crystal  system  theory  remark  Ga 2p BE shift vs. mean Ga BE of the defect-free film [eV]
amorphous oxide of Ga and Zn in the atomic ratio 5:1  Ga atom (neighbours O at 1.83, 1.83, 1.87 and 1.90 Å; nearest metal Ga at 2.89 Å; 3.46 Å from the defect) at interstitial H (charge +1; as a hydroxyl; nearest metals Ga at 2.3 Å, Ga at 2.4 Å, Ga at 2.6 Å, Zn at 2.6 Å and Ga at 3.1 Å)  LAK ΔSCF on r2SCAN geometries  not checked against measurements; a learned potential made the glass; without the cell's charged background, about 0.2 eV higher per unit of positive charge  0.68